Calculated properties

Q: What does r2SCAN+rVV10 give for Cu₂AlInSe₄ (No. 82) (remark: doubtful: it includes the strain energy of another functional's geometry)?
A: The energy relative to the composition-weighted average of CuInSe₂ and CuAlSe₂ in their I4̄2d forms is 3.682 meV/atom.